DFT results

[PBEsol] Fe7Ge6Nb4 in Im-3m: E_form = -0.33 eV per atom
[r2SCAN] ordered PbGe0.5Si0.5O3 in Pmn2_1: E_form = -1.95 eV per atom
[r2SCAN] CoIn3Ni2Th3 in P-62m, without spin polarization: E_form = -0.43 eV per atom
[PBE] AuIrF7 in C2/c: E_form = -1.28 eV per atom
[HSEsol] BaCl6Pb2 in P-31m: E_form = -1.71 eV per atom
[r2SCAN] α-osmium tetraphosphide: E_form = -0.45 eV per atom
[PBE] IrOs4PtTa2 in I4/mmm: E_form = -0.34 eV per atom
[PBE] Ni2OsTa2 in I4/mmm: E_form = -0.33 eV per atom
[r2SCAN] BiCa2Ge2 in P4/mbm: E_form = -0.65 eV per atom
[HSE06+D3] MgGa2Se4 in I-4: E_form = -0.92 eV per atom
[r2SCAN] Cr3MoS6 in R-3: E_form = -0.95 eV per atom
[PBE] Bi2Te3 in P-3m1: E_form = -0.24 eV per atom [measured: Bi2Te3 (R-3m): formation enthalpy = -77.4 kJ/mol (298 K)]
[r2SCAN] NNpO in P4/nmm: E_form = -2.38 eV per atom
[r2SCAN] P3Ta3Ti2 in P6_3/mcm: E_form = -0.94 eV per atom
[r2SCAN] BN2V in R3m: E_form = -0.94 eV per atom
[r2SCAN+rVV10] CoK5O2S in P4/mmm: E_form = -1.25 eV per atom